Calculated properties

compound, case, theory, remark, energy of the crystal that it was cut from relative to the bulk monoclinic (P21/c) phase [meV per cation]
free-standing (010) slab of polar orthorhombic (Pca21) Hf0.5Zr0.5O2 with 2 cation layers, "polar axis c, Hf and Zr in alternate planes, in-plane lattice relaxed, with areas as cut, bare", LDA on r2SCAN+rVV10 geometries, not checked against measurements, 43.3
free-standing (011) slab of polar orthorhombic (Pca21) ZrO2 with 8 cation layers, "P along c, 2 F⁻ adsorbed on the P+ surface and 2 F substituting for O on the P− surface per 38 Å²", HSE06 on r2SCAN+rVV10 geometries, not checked against measurements, 62.7